Calculated properties

compound; space group; system; method; remark; result; lab value
dissociative electron attachment to gas-phase IrF2Cl2 yielding IrF2Cl⁻ + Cl; -; -; PBE0-D3(BJ)//ωB97X-D3(BJ); "not checked against measurements; a ground state's spin is unsure"; Eth (thermochemical, 0 K) -0.31 eV; -
anatase titanium dioxide; -; point defect Al_Ti, charge 0, spin 1/2, about Cs symmetry, nucleus: Ti with 6 O at 1.88 to 2.28 Å, 2.28 Å from the atom with the most spin; HSE06; a lower, rearranged state exists; "A_iso(⁴⁷Ti) 1.78 MHz; dipolar hyperfine constant T for ⁴⁷Ti (A∥ = a_iso + 2T) 0.04 MHz; quadrupole coupling constant eQV_zz/h for titanium-47 29.4 MHz; EFG asymmetry parameter η 0.02; ∫(ρ↑ − ρ↓) dV over the atom's Voronoi cell -0.009 electrons; local s-channel spin population (PAW-sphere projection) -0.001 electrons"; -
Ti5Si3; P63/mcm; (10-11) surface, outer planes as cut: Si/Ti/TiSi/Ti at depths of 0.0/0.1/0.4/0.8 Å; rev-vdW-DF2; not checked against measurements; work function 3.97 eV; Ti5Si3 (P63/mcm): work function 3.71 eV
N on O's site in amorphous In-Ga-Zn oxide (In:Ga:Zn = 2:1:2); -; at an O site originally bonded to Zn at 1.93 Å, Zn at 1.93 Å, In at 2.16 Å, In at 2.22 Å; DD-PBE0; "a learned potential made the glass; not checked against measurements, and a related check on crystals missed; one site in one model"; "(-/+) level's depth below the conduction band minimum 1.32 eV; (-/+) level relative to the valence band maximum 1.83 eV"; -
beta-silicon carbide; -; point defect Te_C, charge state +1, 1 unpaired electron, free-carrier scattering neglected, defect concentration 1 × 10²⁰ cm⁻³; PBEsol (partly with r2SCAN force constants) + T-matrix and Boltzmann transport; "the same calculation in r2SCAN missed its lab check on dopants that give free carriers; the defect's scattering is probably a little low; leaves out scattering by the defect's spin or reorientation; may not be converged in the phonon mesh"; κ_lat at 300 K with the defect modeled as a pure force-constant perturbation 285 W m⁻¹ K⁻¹; -
amorphous Si3N4 with 4.3 NH2 and 4.3 NH per nm²; -; "reaction C5H9O2* + H* → C4H10 + CO2* at a full inhibitor layer of pivalic acid (bound by tBuCOOH + NH2* → C5H9O2* + NH3; 3.4 per nm²), 1.16 nm² cell"; r2SCAN+rVV10; "an unconfirmed saddle; one patch of a glass that a learned potential made; the saddle may be that of another motion; the slab has a lower form"; lower limit of the transition-state imaginary frequency 1650 1/cm; -
gaseous B(PH3); -; name: (phosphine)boron; B2GP-PLYP-D3(BJ)//ωB97X-D3(BJ); a ground state's spin is unsure; electronic spin-state splitting E_quartet − E_doublet 0.32 eV; -
gas-phase ion-pair formation e⁻ + ZnCl2(NMe3) → ZnCl(NMe3)⁺ + Cl⁻ + e⁻; -; -; r2SCAN-D4//ωB97X-D3(BJ); not checked against measurements; Eth (thermochemical, 0 K) 6.90 eV; -
5-atom Pt cluster on the bare TiN(100) surface; -; most favorable adsorption geometry found, cluster unreacted with the surface; GGA-PBEsol; "the same calculation in r2SCAN+rVV10 missed its lab check; a larger cell may hold a lower, longer shape; the program warned about an electronic state"; cluster binding energy per atom with respect to atoms in vacuum (> 0 if bound) 5.24 eV; -
dissociative electron attachment to gas-phase W(O)H yielding WO⁻ + H; -; -; CCSD(T)//ωB97X-D3(BJ); "not checked against measurements; some of this molecule's thresholds have a large triples correction"; Eth (thermochemical, 0 K) 1.64 eV; -
the gas-phase reaction La(iPr)3 → LaH(iPr)2 + propene; -; -; PBE0-D3(BJ); not checked against measurements; "reaction enthalpy ΔHr at T = 298 K 119.6 kJ/mol; entropy of reaction at 298 K and 1 bar 180 J/(mol K)"; -
B2 GaIr; -; -; r2SCAN + Boltzmann transport with electron-phonon scattering; this method missed its lab check; "phonon contribution to the electrical resistivity at 295 K 10.7 uOhm cm; electron mean free path at 295 K, ρλ/ρph 17.4 nm"; -
single Mn adatom on Si(100)-(2×1):Cl (1 Cl per Si dimer atom); -; -; r2SCAN+rVV10; may depend on the cell and k-mesh; "shortest distance to an Si atom at the transition state of the lowest-barrier hop 2.31 Å; adatom z coordinate at the saddle point of the easiest hop, with the clean surface's topmost atom at z = 0 -1.94 Å; magnitude of the Hirshfeld atomic spin population N↑ − N↓ of the adatom at the easiest hop's saddle point 3.79 μB"; -
hydroxylated monoclinic ZrO2(-111) facet bearing 4.5 bridging OH groups per square nanometer; -; dicarbonyl(methylcyclopentadienyl)(nitrosyl)molybdenum adsorbed, 1.33 nm² of surface per supercell; transition-state theory on ωB97M-V//r2SCAN+rVV10; not checked against measurements; "Arrhenius activation energy Ea,des for desorption of the intact molecule, T = 250 °C 1.07 eV; log10 k_des (k_des in s⁻¹) for desorption of the intact molecule at 150 °C 6.2; log10 k_des (k_des in s⁻¹) for desorption of the intact molecule at 250 °C 8.6; log10 k_des (k_des in s⁻¹) for desorption of the intact molecule at 350 °C 10.3; log10 k_des (k_des in s⁻¹) for desorption of the intact molecule at 450 °C 11.4"; -
amorphous InGaZnO4 cooled from the melt at 270 K/ps; -; "O atom (bonded to 3 In and 1 Zn; to 3 In and 2 Zn without the defect; 3.17 Å from the defect) at interstitial H (charge -1; as a hydroxyl; nearest metals Zn at 2.2 Å, Zn at 2.3 Å, In at 2.5 Å, In at 2.6 Å and In at 2.7 Å)"; HSE06 on r2SCAN geometries; "such values missed their lab check; a learned potential made the glass; metals trap two of the electrons, and in HSE06 such forms are almost never as stable as charge +1; includes a lasting rearrangement of the glass"; ¹⁷O QCC (C_Q) 2.04 MHz; -
gaseous Ca(thd)2; -; thd: 2,2,6,6-tetramethyl-3,5-heptanedionato; PBE0-D3(BJ); -; "Ca-O bond distance, center to ligand 2.214 Å; q_IAO of the central Ca 1.81 e; Bader partial charge on the Ca centre 1.66 e"; -